DFT results

[r²SCAN+rVV10] polar Pca2₁ Hf0.25Zr0.75O2 containing Ca on 6.25% of cation sites together with compensating O-site vacancies on 3.12% of O sites, σ = 0, single SQS configuration, Zr23Hf7Ca2O62 (remark: not checked against measurements): calculated Eg (counting any defect levels) = 3.9 eV